Relaxed structures from a DFT study of interstitial O near the interface of HfO2/SiO2 on Si0.5Ge0.5(001) strained to Si

They can include metastable forms and reference structures, such as a clean host or a free molecule. Learned potentials proposed many of the starting structures, and made any amorphous part.

A periodic cell (Ge40H4Hf33O130Si82), relaxed in r2SCAN:
289
Lattice="10.8885 0 0 0 10.8885 0 1.0953 -0.3708 38.3968" pbc="T T T"
O 2.876 2.824 0.072
O 8.342 8.189 0.082
Si 9.493 9.336 0.12
Si 4.068 3.935 0.168
Si 2.01 7.121 0.233
Si 4.079 9.51 0.235
Si 1.624 1.815 0.32
Si 7.23 7.037 0.344
Si 7.52 1.87 0.419
Si 9.167 3.692 0.445
Si 0.252 8.194 1.435
Si 2.886 0.168 1.518
Si 8.537 0.126 1.577
Si 5.699 2.837 1.551
Si 3.078 5.576 1.591
Ge 5.651 8.317 1.555
Ge 0.114 2.894 1.722
Si 8.354 5.492 1.682
Si 4.315 1.468 2.922
Si 9.815 6.881 2.936
Ge 1.592 9.596 2.898
Ge 1.612 4.294 3.007
Ge 4.37 6.929 3.048
Ge 7.077 9.694 2.959
Ge 9.797 1.406 3.137
Ge 6.985 4.175 3.076
Si 2.99 2.842 4.328
Si 8.459 8.27 4.313
Si 5.656 0.13 4.367
Si 0.233 5.605 4.428
Si 2.987 8.323 4.384
Ge 0.332 0.05 4.472
Si 8.415 2.839 4.453
Ge 5.708 5.584 4.515
Ge 1.695 1.508 5.83
Ge 7.044 1.46 5.799
Ge 4.276 4.186 5.821
Si 9.794 4.216 5.813
Ge 1.64 6.954 5.79
Ge 7.149 6.975 5.844
Ge 9.759 9.605 5.812
Si 4.347 9.66 5.797
Si 3.047 0.133 7.236
Si 8.449 0.138 7.201
Si 0.255 2.854 7.2
Ge 5.701 2.851 7.242
Si 2.993 5.609 7.215
Si 8.49 5.579 7.246
Si 5.711 8.314 7.208
Ge 0.282 8.293 7.26
Si 9.793 1.498 8.587
Ge 1.647 4.226 8.585
Ge 7.105 4.229 8.645
Si 4.374 6.933 8.589
Ge 7.124 9.654 8.605
Ge 4.357 1.492 8.697
Ge 9.801 6.95 8.705
Ge 1.663 9.694 8.662
Si 11.101 0.157 10.014
Si 8.469 2.831 10.029
Si 3.015 2.934 10.047
Si 5.705 5.591 10.024
Si 3.071 8.291 10.005
Ge 5.822 0.144 10.084
Ge 0.324 5.568 10.09
Si 8.473 8.367 10.109
Ge 1.603 1.54 11.342
Ge 7.09 6.94 11.421
Ge 4.459 9.606 11.43
Ge 9.778 4.206 11.452
Si 4.396 4.255 11.451
Ge 1.726 6.98 11.461
Si 9.781 9.78 11.526
Ge 7.182 1.512 11.561
Si 3.07 0.212 12.63
Si 11.178 8.374 12.773
Ge 11.12 2.812 12.901
Si 5.749 2.893 12.87
Si 3.118 5.63 12.872
Si 8.446 5.591 12.876
Ge 5.847 8.296 12.993
Si 8.499 0.205 13.131
Ge 1.776 9.733 13.994
Si 4.393 1.425 14.122
Ge 1.698 4.245 14.131
Si 9.818 7.057 14.136
Ge 7.195 4.137 14.287
Ge 4.431 6.919 14.425
Ge 9.785 1.679 14.64
Ge 7.179 9.676 14.585
Si 11.1 5.587 15.35
Si 2.845 2.615 15.392
Si 0.713 0.338 15.507
Si 3.422 8.866 15.498
Si 5.168 10.582 15.554
Si 6.159 5.745 15.725
O 9.873 4.618 15.921
Si 8.446 7.982 15.867
O 1.788 1.49 15.968
O 7.263 6.883 16.056
H 0.964 6.331 16.386
O 3.488 3.361 16.683
O 11.324 10.275 16.803
H 5.344 0.203 16.942
Si 9.71 3.332 16.922
O 2.607 8.659 16.911
O 5.661 5.254 17.167
O 8.235 2.922 17.412
O 9.106 8.138 17.365
Si 1.448 9.422 17.774
O 1.498 4.409 18.088
Si 2.879 3.59 18.176
O 10.253 5.972 18.324
Si 5.489 4.644 18.639
Si 10.031 7.552 18.599
O 0.556 8.338 18.553
Si 10.891 4.517 18.708
O 2.203 10.443 18.74
O 2.73 2.148 18.831
O 6.149 3.196 18.812
Si 7.665 2.628 18.941
O 3.919 4.529 18.959
O 7.5 1.042 19.141
Si 2.174 0.887 19.653
O 6.178 5.601 19.751
O 0.622 1.25 20.013
O 8.59 3.289 20.053
O 9.411 7.699 20.088
O 6.867 9.66 20.183
O 10.927 4.427 20.311
Si 7.686 0.14 20.478
O 9.314 -0.028 20.66
O 3.098 0.617 20.926
Si 10.56 0.813 21.25
O 3.933 8.066 21.157
Si 6.172 5.163 21.323
Hf 5.834 8.532 21.427
O 5.081 4.002 21.654
Hf 9.607 4.119 21.726
Si 9.29 7.757 21.714
O 7.158 0.831 21.841
O 2.98 5.648 21.752
O 7.644 4.842 21.904
O 5.771 6.491 22.138
O 7.715 7.915 22.13
O 10.056 2.093 22.17
Si 3.023 7.221 22.21
O 1.538 7.829 22.237
O 0.641 0.081 22.336
O 2.646 3.064 22.38
Si 3.654 4.32 22.365
O 9.627 6.317 22.471
O 10.009 8.924 22.489
Hf 2.888 0.916 22.846
O 5.378 9.868 22.785
O 11.004 4.327 23.324
Hf 0.796 9.173 23.485
Hf 7.472 6.36 23.596
Hf 6.502 0.685 23.711
O 2.759 9.969 23.724
O 4.606 1.553 23.836
O 3.596 7.285 23.777
O 3.668 4.553 24.018
O 1.481 1.658 24.051
O 8.287 1.906 24.232
O 6.27 4.792 24.186
Hf 10.331 1.493 24.301
Hf 1.737 3.669 24.378
O 8.686 4.753 24.443
Hf 4.571 9.062 24.547
O 5.931 7.444 24.612
Hf 10.365 5.905 24.673
O 8.713 7.298 24.94
O 11.43 7.758 24.921
O 6.597 10.017 24.95
O 10.535 10.552 25.081
Hf 4.875 5.796 25.245
Hf 7.371 3.48 25.339
O 1.313 5.388 25.419
O 10.902 2.864 25.636
O 6.424 1.582 25.718
O 4.353 -0.134 25.819
Hf 4.406 2.086 26.023
O 2.603 2.937 26.119
O 3.375 8.443 26.147
O 5.407 3.87 26.304
Hf 1.863 7.11 26.405
O 9.964 5.951 26.738
O 6.659 6.157 26.693
O 3.554 5.902 26.78
Hf 6.495 -0.221 26.911
Hf 8.399 7.31 26.916
O 8.288 9.496 27.014
Hf 10.269 10.112 27.134
O 1.73 0.628 27.222
O 7.888 3.619 27.238
O 1.22 9.02 27.273
Hf 3.114 10.121 27.341
O 9.944 1.196 27.425
Hf 0.976 2.458 27.475
O 4.619 1.159 27.807
O 5.403 9.283 27.845
O 10.005 7.939 28.169
Hf 6.53 4.879 28.285
O 7.195 1.026 28.417
O 1.603 6.59 28.378
O 10.371 3.763 28.464
Hf 8.827 2.352 28.644
O 2.24 3.643 28.611
Hf 3.396 5.333 28.796
O 8.201 6.018 28.766
Hf 10.161 5.752 28.892
O 4.874 3.807 28.971
O 5.169 6.464 29.113
O 10.561 10.225 29.227
Hf 11.684 8.466 29.326
O 2.822 9.483 29.29
Hf 5.56 1.802 29.55
O 0.895 1.771 29.716
O 7.277 3.35 29.721
Hf 5.545 8.423 29.675
O 5.334 -0.279 30.207
O 3.656 1.511 30.3
O 10.948 6.937 30.432
Hf 2.295 2.946 30.536
O 7.272 8.321 30.53
O 9.208 1.758 30.563
O 2.748 5.122 30.663
Hf 10.828 0.431 30.919
Hf 3.495 10.401 30.937
O 9.551 4.536 31.066
O 0.927 9.343 31.233
O 4.365 8.496 31.273
O 5.839 2.486 31.61
Hf 7.91 3.208 31.69
O 1.888 0.837 32.012
O 1.053 3.647 32.057
Si 7.648 8.452 32.105
Si 10.559 4.456 32.304
O 3.515 3.44 32.371
O 7.077 4.91 32.394
Hf 11.095 7.845 32.436
O 9.114 7.903 32.396
O 2.368 7.216 32.595
O 7.42 9.976 32.595
O 9.86 0.063 32.651
Hf 2.48 5.19 32.769
Si 4.81 2.628 32.855
O 11.194 5.805 32.929
O 7.823 1.72 32.991
O 6.5 7.589 32.964
O 3.208 9.863 33.096
Si 8.373 0.236 33.254
O 4.195 1.181 33.296
O 4.727 5.962 33.279
Hf 4.033 7.949 33.286
Si 2.708 0.493 33.393
O 9.766 3.576 33.445
Si 6.384 5.96 33.37
O 5.418 3.349 34.197
O 11.171 8.698 34.24
O 1.905 0.789 34.73
O 2.409 5.222 34.75
O 7.183 5.9 34.808
O 8.197 0.057 34.887
Si 9.973 3.448 35.085
O 3.401 7.642 35.165
O 11.5 2.911 35.47
O 8.794 2.505 35.633
O 9.609 4.925 35.632
O 9.256 7.493 35.589
O 3.477 2.588 35.723
Si 5.106 2.838 35.718
Si 10.758 8.153 35.684
Si 1.951 1.993 35.819
Si 8.473 6.09 35.783
Si 2.432 6.474 35.765
Si 7.79 1.251 35.893
O 6.182 1.605 35.889
O 11.816 7 36.097
O 10.835 9.261 36.92
O 5.463 3.853 36.961
O 2.891 5.934 37.244
O 1.886 1.309 37.297
O 7.874 6.04 37.306
O 8.138 0.8 37.411
H 5.782 9.691 37.395
H 10.776 3.763 37.534
O 4.065 8.009 38.218

A periodic cell (Ge80H8Hf66O261Si164), relaxed in HSE06:
579
Lattice="10.8885 10.8885 0 -10.8885 10.8885 0 1.0953 -0.3708 38.3968" pbc="T T T"
O -8.032 13.613 0.016
O 2.853 13.615 0.017
O -2.564 8.106 0.068
Si -1.423 9.257 0.147
O -2.564 18.992 0.067
Si -1.424 20.144 0.145
Si 1.973 7.046 0.242
Si -6.854 9.43 0.234
Si 4.037 9.429 0.233
Si -6.855 14.732 0.169
Si 4.032 14.732 0.168
Si 1.971 17.934 0.242
Si 1.604 1.72 0.274
Si 1.603 12.608 0.275
Si -1.777 3.602 0.448
Si -3.669 6.956 0.351
Si -3.41 12.681 0.442
Si 7.478 12.68 0.44
Si -3.67 17.843 0.351
Si -1.777 14.49 0.45
Si 0.209 8.097 1.443
Si 0.208 18.986 1.443
Ge -5.283 8.217 1.53
Ge 5.606 8.216 1.53
Si -8.053 10.969 1.505
Si 2.837 10.968 1.504
Si 3.02 5.471 1.576
Si -2.416 10.915 1.574
Si 8.472 10.913 1.572
Si -5.243 13.628 1.554
Si 5.645 13.627 1.551
Si 3.018 16.36 1.575
Ge 0.074 2.787 1.67
Si -2.577 5.397 1.687
Ge 0.073 13.674 1.673
Si -2.578 16.286 1.69
Si -1.121 6.779 2.932
Ge -9.351 9.506 2.886
Ge 1.541 9.506 2.885
Ge -3.876 9.588 2.948
Ge 7.013 9.587 2.948
Si -6.634 12.259 2.912
Si 4.255 12.258 2.911
Si -1.123 17.668 2.934
Ge 1.548 4.184 2.98
Ge -6.576 6.831 3.018
Ge 4.313 6.831 3.02
Ge 1.547 15.073 2.98
Ge -1.138 1.308 3.099
Ge -3.964 4.082 3.065
Ge -1.139 12.198 3.104
Ge -3.964 14.971 3.07
Si -2.501 8.154 4.295
Si -5.307 10.906 4.344
Si 5.583 10.905 4.344
Si -7.972 13.62 4.308
Si 2.916 13.621 4.306
Si -2.501 19.043 4.298
Si -2.531 2.725 4.409
Si 0.166 5.481 4.407
Si -7.969 8.215 4.355
Si 2.922 8.215 4.356
Ge -10.634 10.832 4.447
Ge 0.258 10.83 4.447
Si -2.532 13.616 4.417
Si 0.166 16.37 4.408
Ge -5.261 5.48 4.489
Ge 5.627 5.481 4.494
Ge 1.613 1.394 5.803
Si -1.171 4.087 5.778
Ge 4.187 4.088 5.799
Ge 1.572 6.834 5.754
Ge -3.826 6.861 5.821
Ge 7.063 6.862 5.827
Si -6.62 9.545 5.766
Ge -1.212 9.497 5.783
Si 4.272 9.545 5.769
Ge 9.673 9.499 5.787
Ge -3.91 12.236 5.757
Ge 6.985 12.234 5.753
Ge 1.613 12.285 5.804
Si -1.17 14.98 5.786
Ge 4.19 14.975 5.795
Ge 1.572 17.723 5.754
Si 0.167 2.727 7.172
Si -2.494 5.434 7.191
Si 2.899 5.497 7.201
Si -5.279 8.193 7.178
Ge 0.187 8.156 7.206
Si 5.613 8.196 7.188
Si -7.937 10.892 7.195
Si -2.534 10.904 7.169
Si 2.957 10.898 7.193
Si 8.351 10.904 7.176
Ge -5.271 13.62 7.179
Si 0.168 13.618 7.178
Ge 5.627 13.622 7.171
Si -2.492 16.327 7.201
Si 2.902 16.384 7.194
Ge 0.191 19.051 7.205
Si -1.182 1.357 8.553
Ge -3.886 4.102 8.601
Ge 1.544 4.108 8.563
Si -6.612 6.815 8.574
Ge -1.192 6.798 8.633
Si 4.276 6.817 8.579
Ge -9.316 9.546 8.611
Ge -3.876 9.536 8.569
Ge 7.014 9.535 8.589
Ge 1.568 9.553 8.6
Ge -6.628 12.271 8.624
Si -1.193 12.253 8.555
Ge 4.282 12.268 8.617
Ge -3.892 14.993 8.603
Ge 1.555 14.995 8.562
Ge -1.187 17.701 8.636
Si 2.934 2.81 9.982
Si 5.596 5.456 9.992
Si -7.932 8.16 9.988
Si -2.543 8.187 10.008
Si 2.949 8.175 9.981
Si 8.359 8.194 10.032
Ge -5.214 10.911 10.022
Si 0.114 10.877 9.951
Ge 5.671 10.914 10.046
Si 11.005 10.87 9.96
Si -2.538 13.58 9.973
Si 8.366 13.581 9.96
Si 2.965 13.701 9.971
Ge 0.204 16.336 10.042
Si 5.599 16.346 9.983
Ge 0.192 5.444 10.056
Ge 1.549 1.367 11.229
Ge 1.573 12.258 11.199
Ge -1.257 4.072 11.407
Si 4.285 4.12 11.424
Ge -3.916 6.809 11.38
Ge 6.985 6.796 11.386
Ge 1.595 6.862 11.434
Ge -6.583 9.52 11.409
Si -1.221 9.538 11.402
Ge 4.293 9.51 11.43
Si 9.693 9.534 11.437
Ge -1.27 14.991 11.384
Si 4.309 15.007 11.433
Ge 1.604 17.723 11.442
Ge -3.876 12.291 11.489
Ge 7.072 12.268 11.482
Si -7.962 10.98 12.644
Ge 0.202 13.572 12.637
Ge 0.166 2.638 12.698
Si 2.906 10.997 12.673
Si -2.586 5.474 12.81
Si 2.979 5.51 12.82
Si 0.132 8.207 12.794
Si 5.673 13.651 12.833
Si -2.601 16.326 12.846
Si 2.991 16.375 12.844
Si 0.167 19.063 12.803
Ge -5.211 8.174 12.908
Ge 5.684 8.159 12.906
Si -2.585 10.803 12.879
Si 8.352 10.822 12.917
Si -5.265 13.671 12.87
Ge 1.557 4.073 14.012
Ge -9.274 9.604 14.026
Ge 1.578 14.919 14.045
Ge 1.519 9.677 14.05
Ge -1.063 12.125 14.075
Si -6.638 12.221 14.134
Si 4.325 12.221 14.103
Si -1.201 6.823 14.156
Ge 9.755 12.174 14.248
Si -1.183 17.68 14.159
Ge -3.823 14.894 14.331
Ge 6.971 15.025 14.305
Ge 4.21 6.886 14.365
Ge 4.217 17.778 14.385
Ge -3.854 9.514 14.487
Ge 7.046 9.496 14.473
Si 0.005 5.221 15.335
Si 2.647 2.511 15.373
Si 2.749 13.362 15.371
Si 0.055 16.115 15.364
Si 0.557 0.195 15.508
Si -2.187 2.98 15.48
Si -7.621 8.807 15.521
Si 3.235 8.839 15.531
Si -5.832 10.462 15.495
Si 5.074 10.455 15.482
Si 5.903 5.704 15.639
Si -5.029 5.783 15.667
Si -2.611 7.827 15.784
Si 8.278 7.803 15.769
O 1.576 1.4 15.909
O -1.078 4.111 15.93
O 1.918 12.036 15.854
Si 0.403 11.484 16.009
Si -1.517 13.477 15.993
O -1.01 15.029 16.015
O -3.813 6.777 16.11
O 7.075 6.752 16.07
H 0.744 5.873 16.437
H 0.832 16.807 16.418
O 3.087 3.299 16.724
O 3.073 14.19 16.73
O 8.156 13.11 16.816
O -2.881 13.249 16.839
H -5.584 10.934 16.887
H 5.313 10.944 16.87
O -0.378 12.642 16.858
O 0.332 21.171 16.918
O 2.586 8.644 17.044
O -8.38 8.699 16.999
O 0.421 10.178 16.962
O 5.185 5.36 17.057
O 5.142 16.29 17.074
O -1.891 8.074 17.249
O -1.929 18.949 17.249
Si 1.384 9.306 17.929
Si 1.312 20.278 17.87
Si 2.589 3.391 18.26
O -0.848 5.896 18.323
Si 7.866 13.599 18.328
Si 2.597 14.252 18.277
O 6.475 14.419 18.255
O -0.796 16.817 18.333
O 1.061 3.969 18.354
Si -3.07 13.647 18.395
O 1.092 14.882 18.41
Si 5.285 4.678 18.503
Si -1.043 7.489 18.517
O -4.485 14.413 18.454
Si 5.321 15.521 18.472
Si -1.06 18.4 18.516
O 0.423 8.176 18.568
O 0.367 19.158 18.55
O -1.656 3.462 18.805
O -1.682 14.409 18.819
O -8.196 12.812 18.904
O 2.665 12.762 18.876
O 3.772 4.277 18.952
Si -0.378 4.476 18.959
O -8.887 10.278 19.03
O 3.834 15.072 18.962
Si -0.367 15.388 18.977
O 2.044 10.21 19.094
O -3.36 12.357 19.293
O 7.487 12.368 19.274
O -4.942 5.56 19.64
O 5.893 5.65 19.651
O -1.824 7.763 19.94
Si 2.104 11.635 19.872
Si -8.794 11.669 19.856
O -1.844 18.648 19.945
O 0.589 1.28 20.224
O 0.595 12.12 20.232
O -4.199 10.068 20.309
O 6.692 10.074 20.301
O -0.147 4.704 20.53
Si -3.324 11.42 20.589
Si 7.558 11.432 20.575
O -0.153 15.608 20.551
O -1.736 11.12 20.801
O 9.152 11.151 20.771
Si -4.487 5.184 21.149
Si -4.5 16.101 21.137
O -7.928 11.498 21.2
O 2.982 11.509 21.212
Si -0.476 1.036 21.386
O -3.044 4.533 21.42
Si -0.474 11.907 21.395
O -3.056 15.443 21.392
Si -1.658 7.992 21.542
Si -1.666 18.879 21.544
Hf -4.867 8.797 21.636
Hf 6.022 8.804 21.63
O -4.49 6.66 21.84
O 5.3 15.048 21.786
O -5.592 15.062 21.769
O 6.395 6.673 21.859
O -0.497 8.944 21.944
O -0.502 19.833 21.936
O 3.272 5.774 22.007
O -3.791 12.095 21.97
O 7.096 12.099 21.962
O 3.276 16.658 22.006
O -0.834 2.417 22.231
Hf -1.147 4.468 22.15
O -6.715 8.239 22.206
O 4.178 8.242 22.223
O -0.836 13.298 22.224
Hf -1.168 15.351 22.154
O -1.546 6.575 22.382
O -3.005 8.557 22.36
O 7.88 8.567 22.364
O -1.554 17.466 22.391
O 2.873 3.163 22.512
Si 3.908 4.384 22.532
O 1.583 7.714 22.49
O 2.868 14.053 22.523
Si 3.909 15.27 22.54
O 1.581 18.599 22.485
O 0.174 0.282 22.665
Si 3.043 7.201 22.71
O 0.179 11.169 22.681
Si 3.042 18.089 22.704
O -5.45 10.266 22.911
O 5.443 10.267 22.91
Hf -7.726 11.936 23.113
Hf 3.163 11.939 23.13
O 0.414 4.814 23.476
Hf 0.723 9.243 23.467
O 0.402 15.696 23.479
Hf 0.722 20.132 23.457
O -8.27 9.969 23.612
O 2.619 9.969 23.619
Hf -3.279 6.643 23.652
Hf -3.286 17.535 23.661
Hf -4.285 11.745 23.859
Hf 6.605 11.748 23.855
O -5.971 12.837 23.907
O 4.921 12.842 23.91
O 1.606 1.828 24.052
O 1.602 12.718 24.06
O 3.864 4.614 24.185
O -4.391 5.022 24.158
O 3.863 15.506 24.191
O -4.396 15.909 24.158
Hf -0.429 1.552 24.281
O -2.007 4.875 24.272
Hf -0.431 12.441 24.287
O -2.461 12.888 24.333
O 8.429 12.882 24.332
O -2.015 15.767 24.275
O 3.376 7.222 24.381
O -4.98 7.622 24.369
O 5.907 7.621 24.388
O 3.377 18.115 24.376
Hf 1.867 3.839 24.506
Hf -6.421 9.206 24.458
Hf 4.472 9.203 24.457
Hf 1.863 14.73 24.508
O 0.598 7.836 24.997
O 0.598 18.727 24.99
Hf -0.437 6.039 25.061
O -2.132 7.448 25.11
O -0.229 10.62 25.071
O 10.663 10.62 25.064
Hf -0.44 16.931 25.058
O -2.131 18.342 25.113
O -4.644 10.164 25.227
O 6.245 10.168 25.225
Hf 5.067 5.929 25.324
Hf -3.367 14.508 25.348
Hf 7.525 14.507 25.344
Hf 5.071 16.822 25.321
O -7.151 11.229 25.396
O 3.737 11.237 25.395
O 0.139 3.076 25.588
O 0.137 13.966 25.594
O 1.403 5.492 25.786
O 1.4 16.384 25.782
O -4.289 12.575 25.861
O 6.601 12.577 25.86
Hf -6.325 13.087 26.04
Hf 4.565 13.092 26.043
O 2.738 3.013 26.221
O 2.738 13.904 26.222
Hf 2.182 7.326 26.342
O -5.28 14.905 26.265
O 5.613 14.91 26.264
Hf 2.181 18.215 26.339
O -7.154 8.784 26.358
O 3.734 8.787 26.357
O -4.164 6.28 26.659
O 6.728 6.273 26.66
O 3.781 6.037 26.841
O 3.78 16.926 26.837
O -1.076 6.004 26.936
O -2.255 9.774 26.853
O 8.635 9.775 26.852
O -1.076 16.892 26.934
Hf -2.56 7.588 27.11
Hf 8.328 7.588 27.112
Hf -0.336 10.433 27.122
Hf 10.554 10.435 27.117
Hf -4.038 10.651 27.088
Hf 6.852 10.652 27.085
O 1.483 0.78 27.185
O -2.874 3.763 27.239
O 1.308 9.128 27.204
Hf -7.843 10.479 27.241
Hf 3.045 10.481 27.241
O 1.482 11.668 27.186
O -2.877 14.649 27.243
O 1.307 20.017 27.202
O -0.932 1.464 27.371
O -0.933 12.35 27.374
Hf 0.963 2.718 27.488
Hf 0.963 13.606 27.49
O -6.17 11.793 27.677
O 4.72 11.793 27.677
O -4.356 8.828 27.891
O 6.533 8.828 27.889
Hf -4.351 4.925 28.225
Hf -4.35 15.813 28.229
O -0.885 7.941 28.349
O -0.887 18.828 28.349
O 1.968 6.907 28.398
O 1.967 17.796 28.395
O -0.474 3.921 28.53
O -3.6 12.034 28.514
O 7.289 12.035 28.512
O -0.475 14.808 28.531
O 2.27 3.791 28.647
O 2.269 14.681 28.647
Hf -1.988 13.393 28.71
Hf 8.901 13.394 28.708
Hf 3.405 5.475 28.822
O -5.953 14.574 28.8
O 4.936 14.571 28.793
Hf 3.404 16.364 28.818
O -2.837 6.181 28.874
O -2.836 17.068 28.876
Hf -0.905 5.864 29.076
Hf -0.904 16.752 29.075
O -5.644 6.4 29.174
O 5.245 6.402 29.175
O -8.092 9.723 29.202
O 2.798 9.725 29.202
O -0.24 10.333 29.202
O 10.649 10.334 29.197
Hf 0.859 8.516 29.307
Hf 0.858 19.404 29.305
Hf -5.264 12.777 29.532
Hf 5.625 12.777 29.531
O 0.951 1.873 29.685
Hf -5.089 8.336 29.719
Hf 5.799 8.339 29.718
O 0.951 12.761 29.687
O -3.563 14.359 29.74
O 7.326 14.36 29.737
O -5.454 10.487 29.975
O 5.435 10.489 29.976
O -7.128 12.4 30.226
O 3.76 12.401 30.226
O 0.203 6.941 30.441
O 0.204 17.829 30.439
Hf 2.386 2.974 30.528
Hf 2.386 13.864 30.528
O -1.592 12.764 30.598
O 9.296 12.765 30.595
O 2.924 5.11 30.704
O -3.479 8.217 30.704
O 7.409 8.218 30.703
O 2.926 15.999 30.702
Hf -7.248 10.37 30.848
Hf 3.64 10.372 30.849
Hf 0.034 11.378 30.912
Hf 10.921 11.378 30.909
O -1.317 4.651 31.082
O -1.318 15.539 31.083
O -6.446 8.485 31.221
O 4.443 8.486 31.221
O 0.93 9.361 31.214
O 0.927 20.249 31.212
O -5.006 13.388 31.574
O 5.883 13.39 31.572
Hf -2.93 14.131 31.729
Hf 7.958 14.132 31.726
O 1.975 0.848 31.926
O 1.977 11.737 31.927
O 1.095 3.689 31.986
O 1.095 14.579 31.986
Si -0.274 4.494 32.294
Si -3.143 8.41 32.269
Si 7.745 8.409 32.268
Si -0.274 15.383 32.294
O 3.539 3.39 32.388
O -3.781 4.924 32.418
O 3.539 14.279 32.388
O -3.782 15.812 32.419
O -1.686 7.847 32.528
Hf 0.303 7.866 32.471
O -1.686 18.735 32.526
Hf 0.302 18.754 32.47
O 2.43 7.216 32.587
O -3.391 9.953 32.648
O 7.497 9.953 32.648
O -0.979 10.988 32.605
O 9.909 10.988 32.602
O 2.429 18.105 32.586
Hf 2.546 5.19 32.783
Si -6.031 13.49 32.842
Si 4.858 13.491 32.841
Hf 2.546 16.079 32.782
O 0.384 5.811 32.941
O 0.384 16.7 32.941
O -7.642 9.843 33.021
O 3.248 9.843 33.022
O -3.046 12.595 32.96
O 7.842 12.596 32.957
O -4.349 7.592 33.084
O 6.54 7.592 33.084
O -6.609 12.01 33.206
O 4.281 12.011 33.206
O 4.765 5.955 33.272
Hf -6.798 7.956 33.285
Hf 4.091 7.955 33.285
Si -2.447 11.137 33.253
Si 8.441 11.138 33.251
Si -8.115 11.363 33.314
Si 2.775 11.364 33.315
O 4.766 16.845 33.272
O -1.077 3.576 33.399
Si -4.476 5.943 33.423
Si 6.413 5.943 33.423
O -1.076 14.465 33.4
O -5.435 14.201 34.181
O 5.453 14.202 34.181
O 0.325 8.712 34.266
O 0.324 19.6 34.265
O 1.948 0.778 34.629
O 1.949 11.666 34.63
O 2.474 5.21 34.743
O 2.474 16.099 34.741
O -3.669 5.847 34.837
O -3.67 16.735 34.837
O -2.596 10.955 34.875
O 8.293 10.956 34.873
Si -0.87 3.425 35.059
O 3.454 7.622 35.142
Si -0.87 14.313 35.06
O 3.454 18.51 35.142
O 0.651 2.87 35.416
O 0.651 13.758 35.416
O -1.22 4.904 35.588
O -1.594 7.455 35.584
O -2.065 13.388 35.587
O 8.822 13.389 35.586
O -1.22 15.792 35.589
O -1.595 18.342 35.583
O 3.512 2.525 35.661
Si -0.101 8.133 35.7
O 3.512 13.413 35.662
Si -5.753 13.674 35.707
Si 5.135 13.675 35.706
Si -0.102 19.021 35.698
Si 1.985 1.938 35.769
Si -2.366 6.049 35.795
Si 2.48 6.46 35.762
O -4.664 12.453 35.831
O 6.224 12.454 35.83
Si 1.985 12.827 35.769
Si -2.366 16.937 35.795
Si 2.479 17.348 35.761
Si -3.054 12.129 35.882
Si 7.835 12.129 35.88
O 0.975 6.984 36.055
O 0.974 17.872 36.053
O -0.047 9.203 36.951
O -5.423 14.663 36.963
O 5.465 14.663 36.963
O -0.048 20.091 36.95
O 1.907 1.223 37.219
O 2.899 5.889 37.226
O 1.906 12.112 37.219
O 2.897 16.778 37.225
O -2.974 5.956 37.296
O -2.974 16.843 37.296
H -5.164 9.611 37.384
H 5.728 9.609 37.384
O -2.739 11.673 37.387
O 8.15 11.672 37.385
H -0.221 3.654 37.51
H -0.221 14.544 37.512
O -6.879 7.941 38.223
O 4.012 7.941 38.223
